With r2SCAN meta-GGA, we obtain for cubic Ni2Zn3Si [Fd-3m, No. 227] a rms displacement along one axis at 298 K (Ni) of 0.070 Å, a rms displacement along one axis at 298 K (Zn) of 0.096 Å and a rms displacement along one axis at 298 K (Si) of 0.075 Å.

With r2SCAN+SOC, we obtain for electrons in Ca3VN3 [Cmcm] (remark: The undoped crystal's own electrons and holes change the coefficient by 10 μV/K or more up to 10¹⁹ per cm³ at 900 K, and the second set's often at heavier doping and lower temperature too. Those values hang on the gap, and on giving electrons and holes the same relaxation time. r2SCAN usually makes a gap too narrow. HSE06 gives these bands a gap of 1.89 eV) a Seebeck coefficient at 600 K (doping 1e+18 per cm³) of -674 μV/K, a Seebeck coefficient at 600 K (doping 1e+19 per cm³) of -477 μV/K, a Seebeck coefficient at 600 K (doping 1e+20 per cm³) of -286 μV/K and a Seebeck coefficient at 600 K (doping 1e+21 per cm³) of -140 μV/K.